{"formula": "a shorted capacitor of monoclinic (P21/c) Hf0.5Zr0.5O2 (001) between Rh(110) electrodes", "case": "8 cation planes thick, ordered alloy, clamped to the polar phase's lattice, twofold axis a along the polar phase's long axis, fcc Rh strained to fit the film, abrupt single-domain model, at the wider of its two interfaces", "xc": "r2SCAN+rVV10", "remark": "not checked against measurements", "out-of-plane separation Δz between the film's outermost cations and the electrode's terminating plane [Å]": 2.63, "buckling of the interfacial electrode plane [Å]": 0.17, "net charge of the nearer electrode half by Bader partitioning, normalised to interface area [e/nm²]": 0.06, "average net charge on the film's outermost oxygen atoms from Bader analysis [e]": -1.20, "maximum O–cation rumpling at the film's termination (positive for O outward) [Å]": 1.07}
{"formula": "C", "sg": "Fd-3m", "case": "Bi on C's site, neutral, 1 unpaired electron", "xc": "r2SCAN + T-matrix and Boltzmann transport", "remark": "this method missed its lab check; leaves out scattering by the defect's spin or reorientation; rough, as it's largely extrapolated to long waves", "300 K lattice thermal conductivity at a defect density of 1E21 cm-3 [W/m·K]": 62.4}
{"formula": "ferroelectric LN", "sg": "R3c", "case": "K on the Li site (K_Li)", "xc": "r2SCAN with HSE06 band edges", "remark": "a further charge may be stable", "lowest thermodynamically stable charge state [e]": 0.00}
{"formula": "glassy Ga2O3", "case": "O atom (bonded to 3 Ga at 1.90 to 1.92 Å), sample 8, generated by quenching, no defect introduced", "xc": "r2SCAN with semicore states", "remark": "such values missed their lab check; a learned potential made the glass", "¹⁷O NMR quadrupolar coupling parameter C_Q [MHz]": 6.09}
{"formula": "Sn on Ga's site with added H near the interface of amorphous SiO2 on β-Ga2O3(-201)", "case": "2.6 Å into the β-Ga2O3 from interface 1", "xc": "r2SCAN meta-GGA", "remark": "one site in one model; a metastable level in HSE06; its depth differs with its charge; the same calculation in HSE06 missed its lab check", "ε(+2/+1) − E_VBM(β-Ga2O3) [eV]": 2.83}
{"formula": "polar orthorhombic hafnia", "sg": "Pca2_1", "case": "Y-F pair (Y_Hf–F_O), charge +1, spin 1/2, on the O site with 3 Hf at a mean 2.10 Å, about C1 symmetry, nucleus: Hf with 7 O at 2.03 to 2.28 Å, 4.54 Å from the atom with the most spin", "xc": "DD-PBE0 on HSE06 geometries", "remark": "the electron may be partly the host's own", "∫(ρ↑ − ρ↓) dV over the atom's Voronoi cell [electrons]": 0.001}
{"formula": "interstitial H near the Si(001)/HfSiO4 interface", "case": "0.2 Å into the amorphous HfSiO4 from interface 1, the upper (001) face of Si against HfSiO4, bonded to 1 Hf + 1 Si at charge +1, bonded to 1 Si at charge -1", "xc": "HSE06 hybrid DFT", "remark": "one site in one model; one charge is only metastable; includes a wider rearrangement of the stack; its rebonding leaves an atom further out short of a bond; not converged with the cell's size; this method missed its lab check; includes rebonding", "vertical (Franck–Condon) transition level from charge state 0 to +1, above EV of Si [eV]": 0.00, "E_relax after vertical transition (0 → +1) [eV]": 2.06, "configuration coordinate displacement ΔQ for the +1/0 transition [amu^½ Å]": 16.3}
{"formula": "bare GaN(10-10)", "case": "Cl atom (bonded to Si; Cl-Si 2.03 Å) of intact adsorbed Si2Cl6, coverage 1.01 per nm²", "xc": "r2SCAN ΔSCF on r2SCAN+rVV10 geometries", "remark": "not checked against measurements; partly dissociated, with a bond stretched by over 18%; at best metastable, as a reacted form is lower", "Cl 2p3/2 BE shift (reference: Cl attached to Si in Si2Cl6 vapor) [eV]": -1.16, "initial-state contribution to the chlorine 2p3/2 chemical shift from chlorine bonded to silicon in Si2Cl6 vapour [eV]": 0.06, "final-state component ΔE_final of the Cl 2p3/2 shift from Cl bonded to Si in Si2Cl6 gas [eV]": -1.22}
{"formula": "amorphous Ga-Zn oxide (Ga:Zn = 1:1)", "case": "O atom (neighbours Ga at 1.93 Å (which has 5 O), Ga at 1.95 Å (4 O), Zn at 2.01 Å (4 O), Zn at 2.22 Å (4 O); 2.64 Å from the defect) at an O vacancy (charge 0; the missing O was bonded to 1 Ga and 3 Zn; nearest metals Zn at 1.4 Å, Zn at 1.8 Å, Zn at 2.1 Å, Ga at 2.2 Å and Ga at 3.5 Å), 1 eV broadening, energy scale calibrated to ZnO's measured peak", "xc": "LAK with a full core hole on r2SCAN geometries", "remark": "not checked against measurements; a learned potential made the glass", "O K-edge absorption cross section at the 1st of 3 peaks [Mb]": 1.14, "peak absorption cross section at the oxygen K edge (2nd peak out of 3) [Mb]": 0.56, "oxygen K-edge X-ray absorption cross section at peak 3 of 3 [Mb]": 0.74}
{"formula": "the second transition state in the aqueous cleavage of the Si-C bond of Si(OSiH3)2(OH)-CH3 (a cluster model of a low-k organosilicate) by water (helped by NH3)", "case": "3 further explicit waters, etchant at 1 mol/L, associative path; at this point: Si-C breaks and H transfer", "xc": "ωB97M-V/SMD//B3LYP-D4", "Si-C Wiberg bond order (bond to the leaving group)": 0.23, "charge of the central Si in Knizia's intrinsic atomic orbital scheme [e]": 1.86, "IAO atomic charge on the departing C atom [e]": -1.01}
{"formula": "B diffusion along the Σ17 (530)[001] symmetric tilt grain boundary in bcc W", "xc": "RPBE", "remark": "the same calculation in r2SCAN missed its lab check", "Q along [001] (formation + migration) [eV]": 2.55, "Q along [3-50] (formation + migration) [eV]": 2.80, "change in diffusion activation energy from bulk to boundary (direction of lowest activation energy) [eV]": 0.99, "difference between grain-boundary and bulk activation energies plus segregation energy (lowest-barrier direction) [eV]": -2.62}
{"formula": "wurtzite aluminum nitride", "case": "Zn-Hf pair (Zn_Al–Hf_Al), charge 0, atom: Hf with 4 N at 2.00 to 2.04 Å, part of the defect", "xc": "PBEsol ΔSCF on r2SCAN geometries", "remark": "such values missed their lab check, which had only other elements; the frozen core may make Hf's shifts 10 to 20% too large", "ΔEB(Hf 4f) relative to Hf_Al (q = +1) [eV]": -0.66}
{"formula": "clean Al(111) surface", "case": "band of the skeletal bend at C bonded to Al and O (mixed with the skeletal bend at Al bonded to 9 Al and C; motion of the slab's own bonds; one mode per cell) at the reacting site after the step Mo(CO)6 → Mo(CO)5* + CO*, in-plane cell area of 1.1 nm²", "xc": "GGA-PBEsol", "remark": "such values missed their lab check in r2SCAN+rVV10; the product may have lower forms", "ω_harm [cm^-1]": 286}
{"formula": "missing oxygen atom in amorphous In-Y oxide with an In-to-Y atomic ratio of 5:1", "xc": "HISS", "remark": "a learned potential made the glass; not checked against measurements; some of its traps are shallow in r2SCAN, and may ionise in a larger cell; leaves out sites that trap nothing; at some sites another trap is over 1 eV lower", "standard deviation among sites of the thermodynamic charge transition level (+2/0) [eV]": 0.43, "transition energy E(+2/0), standard deviation over sites, after any downhill jump in each charge state [eV]": 0.59, "σ_sites of the +2/0 transition level, both charges at a single site [eV]": 0.54}
{"formula": "a 2-atom Bi cluster on bare InP(110)", "case": "unreacted with the surface", "xc": "rev-vdW-DF2", "remark": "the same calculation in r2SCAN+rVV10 missed its lab check", "energy difference between heaped or upright and flat-lying structures (former minus latter) [eV]": 0.99}
{"formula": "originally bare rutile-type TiO2(110) slab with 5.2 O nm⁻² removed and 2 Br added in place of each", "case": "surface area of 1.15 nm² per cell", "xc": "r2SCAN+rVV10", "remark": "a rebuilt layer, which a real surface needn't reach; sensitive to the slab's thickness", "valence band maximum of the slab's upper half relative to vacuum [eV]": -7.50, "lowest empty level of the top half of the slab, measured from vacuum [eV]": -5.95}
{"formula": "Cu substituting for Sc at the coincidence interface of Al3Sc(111) with Ti(0001)", "case": "one solute atom per 0.87 nm², matched at 1:4 surface cells, rotated by 0°, Ti strained by -1.6% and -1.6%", "xc": "r2SCAN meta-GGA", "remark": "this method missed its lab check; an idealized interface, with no sites tried inside the Ti; the conductor would break within itself first", "solute-induced change in the work of separation per solute atom in the Rice-Wang model, solute on the Al3Sc side after fracture (negative = embrittling) [eV]": 0.69, "solute-induced change in the work of separation per unit area, with the solute left on the Al3Sc fracture surface [J/m2]": 0.13}
{"formula": "cubic cadmium telluride", "case": "Te monovacancy (V_Te), charge 0, atom: Te with 4 Cd at 2.81 to 2.99 Å, 4.5 Å from the defect", "xc": "HSE06 ΔSCF on r2SCAN geometries", "remark": "such values missed their lab check, which had only other elements", "ΔBE(Te 3d) vs. defect-free bulk [eV]": -0.24}
{"formula": "gaseous BMeI2", "case": "name: diiodo(methyl)borane", "xc": "binary-encounter-Bethe (BEB) theory on G0W0 levels//ωB97X-D3(BJ)", "remark": "not checked against measurements", "total ionisation cross section σ_ion for 10 eV electrons [Å²]": 0.139, "total ionisation cross section σ_ion for 12 eV electrons [Å²]": 1.59, "total ionisation cross section σ_ion for 15 eV electrons [Å²]": 4.26, "total ionisation cross section σ_ion for 20 eV electrons [Å²]": 8.32, "total ionisation cross section σ_ion for 30 eV electrons [Å²]": 13.1, "total ionisation cross section σ_ion for 50 eV electrons [Å²]": 16.0}
{"formula": "N_O near the a-Al2O3/a-InGa3Zn2O8 interface", "case": "layer: amorphous Al2O3, distance from interface 1: 1.2 Å, bonded atoms: 2 Al + 1 Ga", "xc": "HSE06 hybrid DFT", "remark": "one site in one model; includes a wider rearrangement of the stack; not converged with the cell's size; this method missed its lab check", "effective electron correlation energy, U_eff, of the defect in charge state +2 [eV]": 0.27}
{"formula": "bilayer of GaSe-type In2SSe (S-In-In-Se from the bottom) on InSe in AbbA CbbC stacking", "case": "stacking notation starts at the bottom, capitals mark anions, common in-plane lattice imposed on the layers", "xc": "DFT-LDA", "remark": "not checked against measurements", "VBM relative to the vacuum level above [eV]": -5.752, "CBM energy referenced to the top-surface vacuum level [eV]": -4.687}
{"formula": "α-quartz silicon dioxide", "case": "vacancy-P pair (V_Si–P_Si), net spin moment: 1 μB for charge -2, 0 μB for charge -3, metastable defect configuration for charge -3", "xc": "HISS", "remark": "one charge is never the lowest (negative U); an unsure charge correction; such values missed their lab check", "vertical photoluminescence energy for electron capture at charge -2 [eV]": 1.01, "vertical absorption energy for exciting an electron from the defect at charge -3 to the conduction band [eV]": 4.53, "vertical luminescence energy for valence-band hole capture, initial defect charge -3 [eV]": 4.45, "vertical photoionisation energy for hole release from charge state -2 [eV]": 7.96}
{"formula": "Si on Al's site near the interface of amorphous Al2O3 on amorphous SiO2", "case": "0.1 Å into the amorphous Al2O3 from interface 2, at a site bonded to 4 O, Fermi level at the VBM of amorphous Al2O3, against Si and fcc Al", "xc": "HSE06 hybrid DFT", "remark": "one site in one model; includes a wider rearrangement of the stack; not converged with the cell's size; a hybrid's energy for a metal is a doubtful reference; not checked against measurements", "E_f (q = -1) [eV]": 6.49}
{"formula": "amorphous In-Ga-Zn oxide (In:Ga:Zn = 3:2:1)", "case": "O atom (neighbours Ga at 1.92 Å (which has 5 O), In at 2.06 Å (5 O), In at 2.12 Å (5 O); 2.67 Å from the defect) at interstitial H (charge -1; as H on metal; nearest metals Zn at 1.7 Å, In at 1.8 Å, In at 2.6 Å, In at 3.3 Å and Ga at 3.7 Å)", "xc": "HSE06 on r2SCAN geometries", "remark": "such values missed their lab check; a learned potential made the glass; usually not the lowest form at this charge", "¹⁷O NMR quadrupolar coupling parameter C_Q [MHz]": 4.56, "quadrupolar asymmetry parameter ηQ": 0.56}